DFT results

Q: What does PBEsol give for the (112̄0) surface of Hf-Co-Au-Sn compound Hf₂CoAuSn₂ (space group R3m, no. 160) (6.6 Å slab)?
A: The calculated band gap is 0.00 eV.

Q: What does PBE0@PBE give for a (001) slab of strontium sulfide SrS (~12 Å thick)?
A: The calculated band gap is 4.34 eV.

Q: What does PBE give for Au2GaSn2Bi (space group P-4m2)?
A: The calculated band gap is 0.00 eV.

Q: What does HSE03 give for AlGaIn₂N₈Sc₄ (space group Fmm2, no. 42)?
A: The calculated band gap is 2.36 eV.

Measurements on bulk Ga2O3 (α, corundum, R-3c) find a band gap of 5.1 eV.
Q: What does HSE06@PBE give for the (10-11) surface of α-Ga2O3 (space group R-3c) (4.2 Å film)?
A: The calculated band gap is 3.85 eV.

Q: What does r2SCAN+D3(BJ)-ATM give for 2H-S₂Ta?
A: The calculated band gap is 0.00 eV.

Q: What does PBE give for the (001) surface of titanium niobium nitride Ti₃Nb₂N₅ (space group Immm, no. 71) (22.8 Å slab)?
A: The calculated band gap is 0.00 eV.

Task: estimate the WC result for L10 PdAu (space group P4/mmm).
Answer: calculated band gap 0.00 eV